- molybdenum [Im3̄m, #229], Iᵢ center, in equilibrium with HI and H₂ at 1 bar each, compound phases excluded: r2SCAN+rVV10 on rescaled r2SCAN geometries (remark: not checked against measurements; the small cell strains the interstitial, raising its energy) log10 of the iodine solubility (atoms per host atom) at 100 °C -153.8, log10 of the iodine solubility (atoms per host atom) at 400 °C -87.4, log10 of the iodine solubility (atoms per host atom) at 800 °C -56.5
- Pt [Fm-3m], I trapped at a vacancy, vacancies in equilibrium, under 1 bar each of HI and H2, if no compound forms: r²SCAN (remark: not checked against measurements; run without spin, though r2SCAN would give the crystal moments) log10 of the iodine solubility (atoms per host atom) at 100 °C -40.6, log10 of the iodine solubility (atoms per host atom) at 400 °C -24.4, log10 of the iodine solubility (atoms per host atom) at 800 °C -16.8
- iridium(IV) oxide [P4₂/mnm, #136], Iᵢ center, in equilibrium with HI and H₂ at 1 bar each, compound phases excluded: r2SCAN+rVV10 on rescaled r2SCAN geometries (remark: not checked against measurements; the small cell strains the interstitial, raising its energy) log10 of the iodine solubility (atoms per host atom) at 100 °C -120.8, log10 of the iodine solubility (atoms per host atom) at 400 °C -69.5, log10 of the iodine solubility (atoms per host atom) at 800 °C -45.7
- trinickel silicide [Pm3̄m, #221], Iᵢ center, host Si forced off its site and replaced there by I, exposed to 1 bar HI + 1 bar H₂, compound formation suppressed: RPBE on rescaled r2SCAN geometries (remark: not checked against measurements; the lowest interstitial has a host atom off its site, which may take a high barrier to reach; the whole cell distorts with the interstitial, so it may depend much on the cell's size; the small cell strains the interstitial, raising its energy) log10 of the iodine solubility (atoms per host atom) at 100 °C -102.5, log10 of the iodine solubility (atoms per host atom) at 400 °C -58.7, log10 of the iodine solubility (atoms per host atom) at 800 °C -38.2
- tantalum(IV) carbide [Fm3̄m, #225], Iᵢ center, host C forced off its site and replaced there by I, exposed to 1 bar HI + 1 bar H₂, compound formation suppressed: r2SCAN+rVV10 on rescaled r2SCAN geometries (remark: not checked against measurements; the small cell strains the interstitial, raising its energy) log10 of the iodine solubility (atoms per host atom) at 100 °C -196.5, log10 of the iodine solubility (atoms per host atom) at 400 °C -111.2, log10 of the iodine solubility (atoms per host atom) at 800 °C -71.6
- titanium disilicide [Cmcm, #63], Iᵢ center, host Si forced off its site and replaced there by I, exposed to 1 bar HI + 1 bar H₂, compound formation suppressed: RPBE on rescaled r2SCAN geometries (remark: not checked against measurements; the lowest interstitial has a host atom off its site, which may take a high barrier to reach; the small cell strains the interstitial, raising its energy) log10 of the iodine solubility (atoms per host atom) at 100 °C -121.6, log10 of the iodine solubility (atoms per host atom) at 400 °C -69.9, log10 of the iodine solubility (atoms per host atom) at 800 °C -45.8